DFT results

TiSiC2 (space group P6_3mc, hexagonal), indium substitutional on silicon, 1 out of 8; optB88-vdW (remark: doubtful: it includes the strain energy of another functional's geometry); ΔE_sub: 3.29 eV
InAl3P2As2 (space group P1), neutral P-on-Al antisite (site 3 of 3), 32-atom cell, from the pure elements; SevenNet-l3i5 (machine-learned potential); energy of formation: 2.33 eV
BiSeCl (space group P2_1/m, monoclinic); rVV10; lattice constant a: 5.985 angstrom; lattice parameter b: 4.171 angstrom; lattice parameter c: 7.292 angstrom; ρ: 5.901 g/cc; mean nearest-neighbour distance: 2.906 angstrom; average distance between Bi and its 6 nearest neighbours: 2.933 angstrom
HfSn2S3Se3, lead substitutional on tin (next to 4 S and 2 Se) in a sheet, 25% Pb doping; HISS; calculated largest energy gap near the Fermi level: 1.189 eV; calculated gap between the highest occupied and lowest unoccupied levels: 1.189 eV
In3SeF7 (space group P3m1, trigonal); SevenNet-0+D3(BJ) (machine-learned potential); volume: 21.0 Å³ per atom
K2NaInSb2 (space group Cmce, orthorhombic), neutral missing antimony atom (9-fold site), simulation box of 24 atoms; r2SCAN; net spin magnetization integrated over the cell: 1 Bohr magnetons; highest spin magnetic moment among all atomic sites: 0.101 Bohr magnetons
ZrSbSe (space group C2/m), Mo substituting for Sb, 1 in 10; r2SCAN; DOS within ~0.4 eV of EF: 0.296 states/eV per atom
YCuF6 (space group R-3, rhombohedral); PBEsol+DMFT; largest local d moment surviving at long times in the paramagnet: 1.790 Bohr magnetons; largest unscreened (instantaneous) d-shell local moment: 1.839 Bohr magnetons
HfSn2GeO8(010) surface (space group Immm, orthorhombic), d_slab = 10.0 Å; LAK (remark: doubtful: it includes the strain energy of another functional's geometry); surface energy: 1.26 J/m^2
B3 BeS, bismuth substitutional on beryllium, 6.25% Bi doping; DD-r²SCANH (remark: doubtful); net spin magnetization integrated over the cell: 0.250 Bohr magnetons; highest spin magnetic moment among all atomic sites: 0.076 Bohr magnetons
SnBiSe (space group P3m1, trigonal); r²SCAN+rVV10; volume: 30.2 Å³ per atom
NbS (space group P3m1, trigonal), barium substitutional on niobium, 1 out of 18; r2SCAN; lattice constant a: 3.345 angstrom; lattice parameter c: 3.372 angstrom; mean dopant-site bond length (CN = 6): 2.758 angstrom; change in cell volume per atom: 4.568 %
CsNaZnS2 (space group C2/c); HSE06; volume: 26.7 Å³ per atom
Ti5RuFe4 (space group P4/mmm, tetragonal), niobium substitutional on titanium (site 1 of 3), 1 out of 20; r²SCAN+rVV10 (remark: doubtful); DOS within ~0.4 eV of EF: 0.431 states/eV per atom
K2MgH4(001) surface (space group I4/mmm, tetragonal), d_slab = 13.4 Å; PBEsol+D3; calculated minimum direct band gap: 2.894 eV
RbScIn2Cl6 (space group R3, rhombohedral), neutral missing rubidium atom, 40-atom cell, μi = μi(pure element); PBEsol; energy of formation: 3.29 eV
TaPt2SSe5 (space group Cm), sheet, 1 layer; SG4; calculated Eg: 0.00 eV
Ca8As5S (space group I-4); PBEsol; DOS within ~0.4 eV of EF: 0.469 states/eV per atom
Sr4Mg3Al (space group P4/mmm, tetragonal); vdW-DF3-opt2; DOS within ~0.2 eV of EF: 0.794 states/eV per atom
Fe7Co (space group P-6m2, hexagonal), manganese substitutional on iron (site 2 of 4), 3.57% Mn doping; r2SCAN; spin polarization ratio near the Fermi energy: -74.94 %; net spin magnetization integrated over the cell: 87.4 Bohr magnetons; highest spin magnetic moment among all atomic sites: 3.601 Bohr magnetons
SrIr5Zn7 (space group C2), Al substituting for Zn (next to 4 Ir and 6 Zn), 1 in 14; HSE06; ΔE_sub: -0.83 eV
Ga3AlAs4 (space group R3m, rhombohedral), neutral gallium on the aluminum site (site 2 of 2), simulation box of 48 atoms; r²SCAN0; calculated largest energy gap near the Fermi level: 2.378 eV; calculated gap between the highest occupied and lowest unoccupied levels: 2.378 eV; vs lab value: Ga0.75Al0.25As (alloy, F-43m): band gap = 1.81 eV (film, 300 K, direct, reflectivity)
Ti2Nb3Ru5(100) surface (space group C2/m, monoclinic), d_slab = 19.4 Å; r2SCAN; DOS within ~0.2 eV of EF: 0.672 states/eV per atom
weissbergite (TlSbS2), (001) surface, d_slab = 11.2 Å; LDA (remark: doubtful: it includes the strain energy of another functional's geometry); surface energy: 0.26 J/m^2
InSiO3 (space group P-31m); mBEEF; directional harmonic mean hole mass ⟨1/mh*⟩⁻¹: 0.576 m₀
W2V2S5Te3 (space group Pm, monoclinic); r²SCAN-L; DOS within ~0.4 eV of EF: 0.535 states/eV per atom
Fe3Si4(010) surface (space group C2/m, monoclinic), d_slab = 9.0 Å; r2SCAN; calculated Eg: 0.00 eV
La2Pd6Sn(10-11) surface (space group P-3m1, trigonal), d_slab = 15.4 Å; mBEEF; DOS within ~0.2 eV of EF: 0.516 states/eV per atom
B2 VRu (space group Pm-3m), Cr substituting for V, 6.25% Cr; PBEsol; DOS within ~0.4 eV of EF: 1.375 states/eV per atom; spin polarization ratio near the Fermi energy: 6.70 %; net spin magnetization integrated over the cell: 4.656 Bohr magnetons; highest spin magnetic moment among all atomic sites: 2.479 Bohr magnetons
Co4Cu3(11-20) surface (space group R-3m, rhombohedral), d_slab = 3.7 Å; PBEsol; electron work function: 4.46 eV
rock-salt ScS (space group Fm-3m, cubic), zinc substitutional on scandium, 1 out of 16; PBEsol; DOS within ~0.4 eV of EF: 0.489 states/eV per atom
HfZr3VN5 (space group I4mm, tetragonal), neutral missing nitrogen atom (next to 4 V and 2 Zr), simulation box of 50 atoms; PBEsol (remark: not the ground state); DOS within ~0.4 eV of EF: 0.431 states/eV per atom; spin polarization ratio near the Fermi energy: 5.35 %; net spin magnetization integrated over the cell: 0.532 Bohr magnetons; highest spin magnetic moment among all atomic sites: 0.969 Bohr magnetons